DFT results

HfTiN2 in #59, +1.5% biaxial strain in the (001) plane, other dimensions held by GGA-PBE → density of states within about 0.2 eV of the Fermi level 0.388 states/eV per atom, energy relative to the unstrained cell 9.148 meV/atom, mean in-plane stress, positive in tension 8.926 GPa
AuInTe2 in #160 by GGA-PBE → density of states within about 0.2 eV of the Fermi level 0.241 states/eV per atom, mean Fermi velocity 3.976 10⁵ m/s
Pt2Ni2GeSi3 in Pm by PW91 → density of states within about 0.2 eV of the Fermi level 0.315 states/eV per atom
Ti2HfCN2 in #44, -1% uniaxial strain along [100] by LDA (VWN) → density of states within about 0.2 eV of the Fermi level 0.359 states/eV per atom
InGeSbTe4 in #119 by DFT-LDA → density of states within about 0.2 eV of the Fermi level 0.392 states/eV per atom
Pd6GeSi2 in #174 by LAK → density of states within about 0.2 eV of the Fermi level 0.201 states/eV per atom
MgCuPCl in #25, -0.75% uniaxial strain along [100] by GGA-PBE → density of states within about 0.2 eV of the Fermi level 0.249 states/eV per atom, mean Fermi velocity 4.739 10⁵ m/s, energy relative to the unstrained cell 0.260 meV/atom, uniaxial stress, positive in tension -0.380 GPa
A15 Nb3Al in Pm-3n, -3% biaxial strain in the (001) plane, other dimensions held by RPBE → density of states within about 0.2 eV of the Fermi level 1.196 states/eV per atom
LaY in R3m by r2SCAN+rVV10 → density of states within about 0.2 eV of the Fermi level 1.440 states/eV per atom
Ru2HgSi in #123, +2.4% uniaxial strain along [110], other dimensions held by GGA-PBE → density of states within about 0.2 eV of the Fermi level 1.094 states/eV per atom, mean Fermi velocity 3.050 10⁵ m/s
antiperovskite Sc3InB in Pm-3m, at 6 GPa by WC → density of states within about 0.2 eV of the Fermi level 1.071 states/eV per atom
Au3Sn2Bi2 in #8, at 9 GPa by DFT-LDA → density of states within about 0.2 eV of the Fermi level 0.372 states/eV per atom
LaCu2 in #191, at 6 GPa by GGA-PBE → density of states within about 0.2 eV of the Fermi level 0.606 states/eV per atom, mean Fermi velocity 5.297 10⁵ m/s
Fe5Co2Pd2Ni in #38 by GGA-PBEsol → density of states within about 0.2 eV of the Fermi level 0.844 states/eV per atom, spin polarisation near the Fermi level -63.26 %, largest spin moment on one atom 2.780 μB
NiSnS3 in R3m by DFT-LDA → density of states within about 0.2 eV of the Fermi level 0.498 states/eV per atom
TaMo2CN2 in #38 by GGA-PBEsol → density of states within about 0.2 eV of the Fermi level 0.370 states/eV per atom
BaCd2Se3 in Cmmm, at 2 GPa by GGA-PBEsol → density of states within about 0.2 eV of the Fermi level 0.215 states/eV per atom
Pd3Cu3Sn2 in #166 by PW91 → density of states within about 0.2 eV of the Fermi level 0.354 states/eV per atom
Co2RuSi in #225, on the lattice of Co2FeSi by DFT-LDA → density of states within about 0.2 eV of the Fermi level 1.569 states/eV per atom, mean Fermi velocity 1.650 10⁵ m/s, spin polarisation near the Fermi level -58.44 %, largest spin moment on one atom 0.944 μB
cobalt monoboride (CoB) in #62 by GGA-PBE (remark: doubtful) → density of states within about 0.2 eV of the Fermi level 0.217 states/eV per atom
YNbPtZn in Pm by revPBE → density of states within about 0.2 eV of the Fermi level 0.896 states/eV per atom, mean Fermi velocity 2.477 10⁵ m/s
MnFe4Co3 in #35, +1.5% biaxial strain in the (001) plane by r2SCAN meta-GGA → density of states within about 0.2 eV of the Fermi level 0.529 states/eV per atom, spin polarisation near the Fermi level -42.45 %, largest spin moment on one atom 3.170 μB
BaCrSb2 in #139, -1.2% uniaxial strain along [100] by GGA-PBE → density of states within about 0.2 eV of the Fermi level 0.733 states/eV per atom, largest spin moment on one atom 3.268 μB, energy relative to the unstrained cell 0.447 meV/atom, uniaxial stress, positive in tension -0.474 GPa
BiRuO3 in R3c by TPSS → density of states within about 0.2 eV of the Fermi level 0.635 states/eV per atom
Pd2GeSi in Pmc21, +3% biaxial strain in the (001) plane by GGA-PBEsol → density of states within about 0.2 eV of the Fermi level 0.286 states/eV per atom, energy relative to the unstrained cell 19.38 meV/atom, mean in-plane stress, positive in tension 6.511 GPa
SbVO4 in #119, on the lattice of SbTaO4 by GGA-PBEsol (remark: doubtful) → density of states within about 0.2 eV of the Fermi level 0.130 states/eV per atom
NbW2Mo3 in #12 by rev-vdW-DF2 → density of states within about 0.2 eV of the Fermi level 0.469 states/eV per atom
TiTaC2 in #59, +0.8% uniaxial strain along [100] by GGA-PBEsol → density of states within about 0.2 eV of the Fermi level 0.298 states/eV per atom, energy relative to the unstrained cell 1.116 meV/atom, uniaxial stress, positive in tension 4.197 GPa
NbMo3 in #223 by GGA-PBE → density of states within about 0.2 eV of the Fermi level 0.768 states/eV per atom
Fe2CoPd in #47 by DFT-LDA → density of states within about 0.2 eV of the Fermi level 1.133 states/eV per atom, mean Fermi velocity 2.644 10⁵ m/s, spin polarisation near the Fermi level -57.20 %, largest spin moment on one atom 2.651 μB
NiTeSe in #156, +1% uniaxial strain along [0001] by WC → density of states within about 0.2 eV of the Fermi level 0.487 states/eV per atom, mean Fermi velocity 5.458 10⁵ m/s
RuCuAl2 in #123, -2% biaxial strain in the (100) plane by GGA-PBE → density of states within about 0.2 eV of the Fermi level 0.304 states/eV per atom, mean Fermi velocity 6.495 10⁵ m/s, energy relative to the unstrained cell 8.054 meV/atom, mean in-plane stress, positive in tension -4.866 GPa